First-principles data

## adsorbate-free Mo(110), surface Mo atom (bonded to 10 Mo, and to 2 C of the adsorbate; 0.1 Å above the adsorbate-free surface's top heavy atom; one of 2 alike) beside intact adsorbed (benzene)(1,3-cyclohexadiene)ruthenium, coverage 0.89 per nm²
r²SCAN ΔSCF on r²SCAN+rVV10 geometries results
remark: its lab check passed, but had no case like this; partly dissociated, with a bond stretched by over 18%
BE(Mo 3d5/2) relative to the Fermi edge with single-line experimental calibration: 227.67 eV
Mo 3d5/2 core-level shift with respect to the substrate line: -0.22 eV
Mo 3d5/2 XPS shift due to initial-state effects, measured from the substrate's own peak: -0.17 eV
ΔBE_final(Mo 3d5/2) vs. substrate peak: -0.05 eV